Cd2PtO4 (space group Cmmm, #65)
functional: DFT-PBEsol
atomic volume: 14.2 Å3/atom